{"compound": "CsLuW2O8", "space_group": "P2/c", "system": "electrons", "method": "r2SCAN with spin–orbit coupling", "remark": "The electrons are so heavy that they may hop rather than move in bands, which the calculation assumes", "Seebeck coefficient at 600 K and a carrier concentration of 1e+18 cm⁻³ [uV/K]": -755, "Seebeck coefficient at 600 K and a carrier concentration of 1e+19 cm⁻³ [uV/K]": -557, "Seebeck coefficient at 600 K and a carrier concentration of 1e+20 cm⁻³ [uV/K]": -358, "Seebeck coefficient at 600 K and a carrier concentration of 1e+21 cm⁻³ [uV/K]": -155}
{"compound": "In2AlN3", "space_group": "Cmc2_1", "system": "electron carriers", "method": "r2SCAN with spin–orbit coupling", "Seebeck coefficient at 600 K and a carrier concentration of 1e+18 cm⁻³ [uV/K]": -350, "Seebeck coefficient at 600 K and a carrier concentration of 1e+19 cm⁻³ [uV/K]": -168, "Seebeck coefficient at 600 K and a carrier concentration of 1e+20 cm⁻³ [uV/K]": -53}
{"compound": "Ag2GeF6", "space_group": "P21/c", "system": "electrons", "method": "r2SCAN with spin–orbit coupling", "Seebeck coefficient at 600 K and a carrier concentration of 1e+18 cm⁻³ [uV/K]": -502, "Seebeck coefficient at 600 K and a carrier concentration of 1e+19 cm⁻³ [uV/K]": -306, "Seebeck coefficient at 600 K and a carrier concentration of 1e+20 cm⁻³ [uV/K]": -130}
{"compound": "SmBi2O4I", "space_group": "P4/mmm", "system": "electrons", "method": "r2SCAN with spin–orbit coupling", "Seebeck coefficient at 600 K and a carrier concentration of 1e+18 cm⁻³ [uV/K]": -424, "Seebeck coefficient at 600 K and a carrier concentration of 1e+19 cm⁻³ [uV/K]": -232, "Seebeck coefficient at 600 K and a carrier concentration of 1e+20 cm⁻³ [uV/K]": -81}
{"compound": "dysprosium oxide", "space_group": "Ia-3", "system": "mobile holes (h⁺)", "method": "r2SCAN with spin–orbit coupling", "remark": "The holes are so heavy that they may hop rather than move in bands, which the calculation assumes", "Seebeck coefficient at 600 K and a carrier concentration of 1e+18 cm⁻³ [uV/K]": 809, "Seebeck coefficient at 600 K and a carrier concentration of 1e+19 cm⁻³ [uV/K]": 610, "Seebeck coefficient at 600 K and a carrier concentration of 1e+20 cm⁻³ [uV/K]": 412, "Seebeck coefficient at 600 K and a carrier concentration of 1e+21 cm⁻³ [uV/K]": 214}
{"compound": "Hg4Te2SeS", "space_group": "I-42m", "system": "mobile holes (h⁺)", "method": "r2SCAN with spin–orbit coupling", "remark": "The undoped crystal's own electrons and holes change the coefficient by 10 μV/K or more up to 10¹⁹ per cm³ at 300 K, up to 10²⁰ at 600 K and up to 10²⁰ at 900 K, and the second set's often at heavier doping and lower temperature too. Those values, of which some even have their sign reversed, hang on the gap, and on giving electrons and holes the same relaxation time. r2SCAN usually makes a gap too narrow. HSE06 gives these bands no gap", "Seebeck coefficient at 600 K and a carrier concentration of 1e+18 cm⁻³ [uV/K]": -40, "Seebeck coefficient at 600 K and a carrier concentration of 1e+19 cm⁻³ [uV/K]": 17, "Seebeck coefficient at 600 K and a carrier concentration of 1e+20 cm⁻³ [uV/K]": 160, "Seebeck coefficient at 600 K and a carrier concentration of 1e+21 cm⁻³ [uV/K]": 75}
{"compound": "LaCuOS", "space_group": "P4/nmm", "system": "electrons", "method": "HSE06 with spin–orbit coupling", "Seebeck coefficient at 600 K and a carrier concentration of 1e+18 cm⁻³ [uV/K]": -554, "Seebeck coefficient at 600 K and a carrier concentration of 1e+19 cm⁻³ [uV/K]": -357, "Seebeck coefficient at 600 K and a carrier concentration of 1e+20 cm⁻³ [uV/K]": -169, "Seebeck coefficient at 600 K and a carrier concentration of 1e+21 cm⁻³ [uV/K]": -76}
{"compound": "CaMg2Ga2N4", "space_group": "Cm", "system": "electrons", "method": "r2SCAN with spin–orbit coupling", "Seebeck coefficient at 600 K and a carrier concentration of 1e+18 cm⁻³ [uV/K]": -393, "Seebeck coefficient at 600 K and a carrier concentration of 1e+19 cm⁻³ [uV/K]": -204, "Seebeck coefficient at 600 K and a carrier concentration of 1e+20 cm⁻³ [uV/K]": -68}